In3GaAlP5 (space group Cm) was studied in DFT-r2SCAN, where its lattice constant a equals 13.44 angstrom, its unit-cell edge length b equals 4.041 angstrom, its c equals 9.922 angstrom, its calculated density equals 4.220 g/cc, its average nearest-neighbor distance equals 2.421 angstrom and its β angle of the conventional unit cell equals 119.5 deg.